Computed values

Ge substituting for P (6-fold site) in Ca3Al2P4 (C2/c) (1 in 16) was studied in MACE-MPA-0 (machine-learned potential), where its substitution energy E_sub equals 1.9 eV.
As1 Ga2 In1 N2 (#44) was studied in PET-OMat-S (machine-learned potential), where its formation energy equals -0.1 eV atom⁻¹.
Within DFT-LDA, Zr5Al2Sb (Fmmm) is found to have a mean density of states in a window of roughly ±0.4 eV centred on EF of 1.159 states/eV per atom.
Within r2SCAN+rVV10, Te_B in AlB2-type VB2 (2.08% Te) is found to have a mean density of states in a window of roughly ±0.4 eV centred on EF of 0.427 states/eV per atom.